Bi4MoWO12 (C2) was studied in PBEsol, where its mh* (harmonic average over directions) equals 2.925 m_e and its mixing energy relative to Bi2WO6 and Bi2MoO6 in the Aea2 structure equals 1.399 meV/atom.

Within r2SCAN+D3(BJ), a two-dimensional crystal of InSb3S6 (P21/m) (1-layer) is found to have a mh* (harmonic average over directions) of 0.624 m_e.

Within r2SCAN, YAgSe2 (P-3m1) is found to have a mh* (harmonic average over directions) of 0.347 m_e.

A two-dimensional crystal of Ge6SnSe8 (R-3) (1-layer) was studied in r2SCAN+rVV10, where its mh* (harmonic average over directions) equals 0.530 m_e.